DFT results

ZnAg₂O₂ (Ibam) | HSE06 hybrid DFT | calculated smallest direct gap: 1.697 eV
MgCd₄S₄Se (R3m), +2.4% biaxial strain in the (11-20) plane | rev-vdW-DF2 | calculated smallest direct gap: 0.541 eV